Simulation summary

Calculations on SiC (space group P63mc) (4H polytype, in tension along [10-10], other stresses relaxed) with r²SCAN yield a d(Si–C) of the most stretched bond at tensile strain ε = 12.5% of 2.082 angstrom, a d(Si–C) of the most stretched bond at tensile strain ε = 15% of 2.143 angstrom, a d(Si–C) of the most stretched bond at tensile strain ε = 17.5% of 2.224 angstrom, a d(Si–C) of the most stretched bond at tensile strain ε = 18.8% of 2.270 angstrom and a d(Si–C) of the most stretched bond at tensile strain ε = 20% of 2.328 angstrom.